Simulation summary

At the r2SCAN molecular dynamics level, the recoil ejection of SiCl from the surface of Si0.5Ge0.5(100)-(2×1), with one Cl on each dimer atom (kick 25° from the outward normal at a random open azimuth to the group SiCl as a whole, which has 3 Si-Ge bonds to the surface and whose Si lies 2.03 Å below the highest atom, 1.22 nm² cell at 0 K, one trajectory after a recoil of 7.851 eV) shows a rise of the SiCl (at 135.42 fs) of 3.52 Å, a rise of the SiCl (at 165.8 fs) of 4.03 Å, a rise of the SiCl (at 200.35 fs) of 4.55 Å and a rise of the SiCl (at 235.75 fs) of 5.04 Å.